First-principles data

Ni2PdPtTe6 (space group R3) was studied in r2SCAN meta-GGA, where its Ni-projected spin moment magnitude from a calculation with spin-orbit coupling equals 0.32 μ_B.
Within r2SCAN meta-GGA, Ba2RhIrO6 (space group C2/m) is found to have a Rh-projected spin moment magnitude from a calculation with spin-orbit coupling of 0.15 μ_B.
Within r²SCAN+U, LiUBrF4 (space group C2/m) is found to have a U-projected spin moment magnitude from a calculation with spin-orbit coupling of 1.52 μ_B.
CsPtUSe3 (space group Cmcm) was studied in r²SCAN+rVV10, where its U-projected spin moment magnitude from a calculation with spin-orbit coupling equals 1.63 μ_B.